{"formula": "clean (100) surface of silicon with p(2×2) ordering of buckled dimers", "case": "surface Si atom (bonded to 3 Si, and to Al of the adsorbate; 0.1 Å below the adsorbate-free surface's top heavy atom; one of 2 alike) beside reacted AlMe3 (split into C2H6Al (on Si) and CH3 (on Si)), surface coverage 0.85 nm⁻²", "xc": "PBEsol ΔSCF on r2SCAN+rVV10 geometries", "remark": "its lab check passed, but had no case like this; other products may be lower", "BE(Si 2p3/2) relative to E_vac of the surface prior to adsorption (single-line experimental calibration) [eV]": 103.81, "binding energy offset of the silicon 2p3/2 photoemission peak from the substrate's own peak [eV]": -0.53}
{"formula": "pristine β-Si3N4(0001)", "case": "surface Si atom (bonded to 3 N, and to C of the adsorbate; 0.3 Å below the adsorbate-free surface's top heavy atom) beside intact adsorbed CO, surface coverage 0.67 nm⁻²", "xc": "PBEsol ΔSCF on r2SCAN+rVV10 geometries", "remark": "its lab check passed, but had no case like this; the surface is metastable, as it has a lower form", "BE(Si 2p3/2) relative to E_vac of the surface prior to adsorption (single-line experimental calibration) [eV]": 106.98, "binding energy offset of the silicon 2p3/2 photoemission peak from the substrate's own peak [eV]": 0.25}
{"formula": "dried amorphous SiO2, with strained, exposed Si and 1.4 free OH per nm²", "case": "surface Si atom (bonded to 3 O, and to F of the adsorbate; 1.5 Å below the adsorbate-free surface's top heavy atom) beside reacted F2 (split into 2 × F (on Si)), coverage 0.69 per nm²", "xc": "PBEsol ΔSCF on r2SCAN+rVV10 geometries", "remark": "its lab check passed, but had no case like this; one small patch, and a learned potential made the glass; the surface is metastable, as it has a lower form; other products may be lower", "BE(Si 2p3/2) relative to E_vac of the surface prior to adsorption (single-line experimental calibration) [eV]": 109.29, "binding energy offset of the silicon 2p3/2 photoemission peak from the substrate's own peak [eV]": 0.72}
{"formula": "clean CoSi2(111) surface with Si–Co–Si trilayer termination", "case": "surface Si atom (bonded to 3 Co and 2 Si, and to Cl of the adsorbate; level with the adsorbate-free surface's top heavy atom) beside reacted InCl3 (split into Cl2In (on Co and Si) and Cl (on Co and Si)), surface coverage 0.91 nm⁻²", "xc": "PBEsol ΔSCF on r2SCAN+rVV10 geometries", "remark": "its lab check passed, but had no case like this; other products may be lower", "binding energy of the Si 2p3/2 photoemission line (zero at the Fermi level, calibrated using one measured line) [eV]": 99.82, "binding energy offset of the silicon 2p3/2 photoemission peak from the substrate's own peak [eV]": 0.24}
{"formula": "Si0.5Ge0.5(100)-(2×1), with one H on each dimer atom", "case": "surface Si atom (bonded to Si and Ge, and to 2 F of the adsorbate; 0.6 Å below the adsorbate-free surface's top heavy atom) beside reacted ClF3 (split into Cl (on Si) and 3 × F (on Si)), coverage 0.82 per nm²", "xc": "r2SCAN ΔSCF on r2SCAN+rVV10 geometries", "remark": "one random arrangement of the alloy; other products may be lower", "BE(Si 2p3/2) relative to E_vac of the surface prior to adsorption (single-line experimental calibration) [eV]": 106.11, "binding energy offset of the silicon 2p3/2 photoemission peak from the substrate's own peak [eV]": 2.15, "Si 2p3/2 core-level shift excluding final-state screening, relative to the same line of the substrate [eV]": 1.30, "final-state component of the Si 2p3/2 CLS (referenced to the substrate line) [eV]": 0.85}
{"formula": "bare NiSi(010), in the setting Pnma, whose b is the shortest axis", "case": "surface Si atom (bonded to 4 Ni and Si, and to F of the adsorbate; 0.1 Å above the adsorbate-free surface's top heavy atom) beside reacted HF (split into F (on Si) and H (on Si)), coverage 0.89 per nm²", "xc": "PBEsol ΔSCF on r2SCAN+rVV10 geometries", "remark": "its lab check passed, but had no case like this; the thin slab distorts; the surface is metastable, as it has a lower form; other products may be lower", "binding energy of the Si 2p3/2 photoemission line (zero at the Fermi level, calibrated using one measured line) [eV]": 100.19, "binding energy offset of the silicon 2p3/2 photoemission peak from the substrate's own peak [eV]": 0.43}